First-principles data

We ran DFT (r2SCAN) on CoPd2Pt6 (P-6m2) and found that its Fermi-level density of states is 1.11 per eV per atom. When Fe4Rh2Pd2Pt (C2/m) is calculated with DFT (r2SCAN), the Fermi-level density of states is 0.59 per eV per atom.